Computed values

compound & space group & case & method & remark & result \\
\hline
Sc$_{4}$Sn$_{3}$ & I$\bar{4}$3d & neutral Sn vacancy defect (Vac$_\text{Sn}$), 28-atom supercell & PBEsol & - & electronic density of states near the Fermi level (within about 0.4 eV) 0.889 states/eV per atom \\
TiNi4Cu & F-43m & - & PBEsol+DMFT & - & maximum dynamically screened moment of a d shell in the paramagnetic state 0.092 μ_B; maximum equal-time d-shell moment 1.625 μ_B \\
RbGaP & C2/m & neutral Rb vacancy, 36-atom cell, from the pure elements & PBEsol & - & E$_{f}$ 0.98 eV \\
GdCuO2 & P63/mmc & - & PBEsol & - & maximum atom-resolved spin moment 6.843 μ_B \\
AmBi & R$\bar{3}$m & Ge-for-Bi substitution (Ge$_\text{Bi}$), 1 out of 14 & LDA & - & electronic density of states near the Fermi level (within about 0.4 eV) 2.249 states/eV per atom; net spin magnetisation per cell 0.000 μ_B; maximum atom-resolved spin moment 6.235 μ_B \\
Mg2Zn3Al & R-3m & neutral Al-on-Zn antisite, 24-atom cell, from the pure elements & PET-MAD-S 1.6 (machine-learned potential) & - & E$_{f}$ 0.34 eV \\
Mg$_{3}$BN$_{3}$ & P4/mmm & - & DD-r2SCANH & - & theoretical widest band gap in the vicinity of the Fermi level 1.958 eV; theoretical energy gap between occupied and unoccupied states 1.958 eV \\
(11$\bar{2}$0)-oriented SrRuNiO$_{6}$ surface & P312 & t$_{film}$ = 7.5 Å & HSE06 & doubtful & magnetic moment per atom 0.22 μB per atom \\
Zr$_{3}$Ge$_{2}$ & P4/mbm & Nb-for-Zr substitution (Nb$_\text{Zr}$) (4-fold site), 1 out of 18 & optB88-vdW & doubtful: it includes the strain energy of another functional's geometry & ΔE$_{sub}$ 0.52 eV \\
(110)-oriented BaIr$_{8}$P$_{4}$ surface & I4/m & t$_{film}$ = 7.3 Å & r2SCAN+SOC & doubtful: it includes the strain energy of another functional's geometry & specific surface energy 1.87 J/m^2 \\
(100)-oriented Sr$_{2}$SnSb$_{2}$ surface & P4/mbm & t$_{film}$ = 16.4 Å & MS-B86bl & doubtful & electronic density of states near the Fermi level (within about 0.2 eV) 0.284 states/eV per atom \\
CaMgIn & Pnma & - & OFR2 & - & electronic density of states near the Fermi level (within about 0.4 eV) 0.599 states/eV per atom \\
(110)-oriented V$_{2}$Se$_{3}$ surface & P$\bar{1}$ & t$_{film}$ = 8.0 Å & PBEsol & not the ground state & magnetic moment per atom 0.21 μB per atom \\
RbMgBO$_{3}$ & P2$_{1}$3 & neutral O vacancy defect (Vac$_\text{O}$), 24-atom supercell & PBEsol & - & onset energy of strong light absorption (abs. coeff. 10/μm) 2.998 eV; reflectance (589 nm) 8.310 %; refractive index at 589 nm 1.810; k at 589 nm 0.000; refractive index at 193 nm 1.875; k at 193 nm 0.303 \\
Hf4ZrC2N3 & I4mm & neutral Zr vacancy, 50-atom cell & SG4 & - & electronic density of states near the Fermi level (within about 0.4 eV) 0.252 states/eV per atom \\
(11$\bar{2}$0)-oriented MgCd$_{3}$ZnTe$_{5}$ surface & R3m & t$_{film}$ = 4.5 Å & LDA & - & ionization potential (IP) 5.66 eV \\
TiSn$_{2}$S$_{2}$Se$_{4}$ & C2/m & atomically thin sheet, 2-layer slab & HISS & - & theoretical min. direct gap 1.510 eV \\
(110)-oriented Ni$_{2}$AuCu surface & P4mm & t$_{film}$ = 5.7 Å & r2SCAN & - & electronic density of states near the Fermi level (within about 0.2 eV) 0.680 states/eV per atom; spin polarisation of the electronic states near the Fermi level -55.42 %; maximum atom-resolved spin moment 0.765 μ_B \\
SrAgIn2Sn & I4mm & neutral Sr vacancy, 25-atom cell & r2SCAN & - & average outward movement of the atoms coordinating the defect site -0.017 Å; maximum host-atom displacement 0.058 Å \\
TiNbAu & P4/nmm & - & PBEsol & - & electronic density of states near the Fermi level (within about 0.4 eV) 0.879 states/eV per atom \\
MgAl$_{2}$O$_{4}$ & I4$_{1}$/amd & Fe-for-Mg substitution (Fe$_\text{Mg}$), 1 out of 4 & PBEsol & - & net spin magnetisation per cell 4 μ_B; maximum atom-resolved spin moment 3.461 μ_B \\
(001)-oriented Sr$_{2}$Ga$_{3}$ surface & Cmcm & t$_{film}$ = 4.3 Å & PBEsol & - & theoretical band gap E$_{g}$ 0.00 eV \\
GaAl$_{2}$B$_{2}$P$_{2}$N$_{3}$ & Cm & - & PET-MAD-S 1.6 (machine-learned potential) & - & ΔE$_{f}$ -0.49 eV per atom \\
TiZr$_{2}$TaSe$_{8}$ & C2/m & - & rev-vdW-DF2 & - & electronic density of states near the Fermi level (within about 0.4 eV) 0.378 states/eV per atom \\
TiRu6Si5 & C2/m & - & r2SCAN & - & electronic density of states near the Fermi level (within about 0.4 eV) 0.160 states/eV per atom \\
(10$\bar{1}$0)-oriented Mg$_{3}$Y$_{3}$Rh$_{2}$Zn surface & P$\bar{6}$2m & t$_{film}$ = 6.4 Å & HSE06 & doubtful & electronic density of states near the Fermi level (within about 0.2 eV) 0.605 states/eV per atom \\
Ti$_{7}$Bi & I4/mmm & neutral antisite Ti on the Bi sublattice (Ti$_\text{Bi}$), 32-atom supercell & PBEsol & - & electronic density of states near the Fermi level (within about 0.4 eV) 1.393 states/eV per atom \\
CsCdAs & - & (100)-oriented film, about 9 Å thick, orientation given in the ordered crystal's axes, with phosphorus in place of the outermost arsenic & HSE06 & - & theoretical min. direct gap 1.127 eV \\
MgNi$_{3}$F$_{8}$ & R$\bar{3}$m & atomically thin sheet, 2-layer slab & OFR2 & - & ionization potential (IP) 7.22 eV \\
SrIrNiSb2 & P4/nmm & (100) surface, 13.6 Å film & MVS & - & theoretical band gap E$_{g}$ 0.00 eV \\
TiRh$_{4}$ZnInGa & I$\bar{4}$m2 & - & SG4 & - & theoretical band gap E$_{g}$ 0.00 eV \\
KNa$_{2}$AcI$_{6}$ & R3 & neutral I self-interstitial (I$_\text{i}$), 30-atom supercell & HSE03 & - & theoretical widest band gap in the vicinity of the Fermi level 3.805 eV; theoretical energy gap between occupied and unoccupied states 0.281 eV; net spin magnetisation per cell 1 μ_B; maximum atom-resolved spin moment 0.401 μ_B \\